Calculated properties

* MgHgO$_{2}$ in R-3m: r2SCAN meta-GGA electron eff. mass (ab plane) 0.37 m_e, effective mass of electrons along the crystallographic c axis 1.1 m_e
* Sb$_{2}$O(SO$_{4}$)$_{2}$ in P4$_{1}$2$_{1}$2: r2SCAN meta-GGA electron eff. mass (ab plane) 2.4 m_e, effective mass of electrons along the crystallographic c axis 16 m_e
* Rb3Cd2SbO6 in C2/m: r2SCAN meta-GGA conduction-band effective mass at 2° from the normal to the (001) plane 0.40 m_e, effective mass of electrons in the plane perpendicular to that direction 0.30 m_e
* MgZrN$_{2}$ in I4$_{1}$/amd: r2SCAN meta-GGA electron eff. mass (ab plane) 0.21 m_e, effective mass of electrons along the crystallographic c axis 1.5 m_e
* MnGaF$_{5}$ in C2/c: r2SCAN+U electron effective mass along the b axis 0.51 m_e, effective mass m$_{n}$* for electrons 14° away from the c axis 0.52 m_e, conduction-band effective mass 14° off the bc-plane normal 0.52 m_e
* Rb2Li2P2S6 in C2/m: r2SCAN+rVV10 electron effective mass along the b axis 0.38 m_e, effective mass m$_{n}$* for electrons 4° away from the c axis 0.69 m_e, conduction-band effective mass 4° off the bc-plane normal 2.4 m_e
* Mg$_{5}$SnO$_{4}$(BO$_{3}$)$_{2}$ in C2/m: r2SCAN meta-GGA electron effective mass along the b axis 0.40 m_e, conduction-band effective mass at 17° from the normal to the (001) plane 0.50 m_e, m$_{e}$* at 17° from a 0.52 m_e
* NaInSe2 in R-3m: r2SCAN meta-GGA electron eff. mass (ab plane) 0.32 m_e, effective mass of electrons along the crystallographic c axis 0.52 m_e
* SrAl4Se7 in Pmn21: r2SCAN+rVV10 m$_{e}$*[100] 0.24 m_e, effective mass of electrons along the crystallographic c axis 0.85 m_e, electron effective mass along the b axis 1.6 m_e
* Cs2SnBr4Cl2 in C2/m: r2SCAN+rVV10 electron effective mass along the b axis 0.42 m_e, m$_{e}$*[100] 0.54 m_e, effective mass of electrons along the crystallographic c axis 3.0 m_e
* FeAmTeO$_{6}$ in P-31c: r2SCAN+U electron eff. mass (ab plane) 13 m_e, effective mass of electrons along the crystallographic c axis 11 m_e
* Mn$_{2}$BrCl$_{3}$ in C2/m: r2SCAN+U+rVV10 electron effective mass along the b axis 1.2 m_e, effective mass of electrons along the crystallographic c axis 1.4 m_e
* RaRhF$_{6}$ in R-3m: r2SCAN meta-GGA electron eff. mass (ab plane) 25 m_e, effective mass of electrons along the crystallographic c axis 20 m_e
* KZnAsSe$_{3}$ in P2$_{1}$/m: r2SCAN+rVV10 electron effective mass along the b axis 0.13 m_e, m$_{e}$* at 4° from a 0.77 m_e, conduction-band effective mass at 4° from the normal to the (001) plane 4.1 m_e
* K$_{2}$PbPuS$_{4}$ in P2/m: r2SCAN+rVV10 electron effective mass along the b axis 3.3 m_e, effective mass of electrons along the crystallographic c axis 14 m_e
* Gd$_{2}$HfO$_{5}$ in C2/c: r2SCAN meta-GGA electron effective mass along the b axis 1.7 m_e, out-of-plane (⊥ ab) electron effective mass m* 2.2 m_e, m$_{e}$*[100] 2.4 m_e